{"compound": "tetragonal niobium trialuminide (NbAl₃)", "space_group": "I4/mmm, no. 139", "system": "Mo_Al center, the lowest of the inequivalent sites", "method": "PBEsol on r2SCAN geometries", "remark": "not checked against measurements", "solution energy of Mo relative to bulk Mo and bulk Al [eV]": 2.05}
{"compound": "hexagonal elemental ruthenium (Ru)", "space_group": "P6₃/mmc, no. 194", "system": "Sc_Ru center", "method": "optB86b-vdW on r2SCAN geometries", "remark": "not checked against measurements", "Sc defect formation energy (reference: elemental bulk Sc) [eV]": -0.38}
{"compound": "V atom inserted into amorphous Zr₄₁Si₁₁N₄₈", "system": "relaxed from the largest voids, mean over sites", "method": "PBEsol on r2SCAN geometries", "remark": "not checked against measurements; a learned potential made the glass", "solution energy with respect to elemental bulk V [eV]": -0.07}
{"compound": "RhSi", "space_group": "Pnma", "system": "In on Rh's site, rich limits set by the pure elements or spontaneous vacancies, ignoring other compounds", "method": "RPBE on r2SCAN geometries", "remark": "not checked against measurements", "dissolution energy of In from bulk In (Rh-rich) [eV]": 3.01, "dissolution energy of In from bulk In (Si-rich) [eV]": 1.43}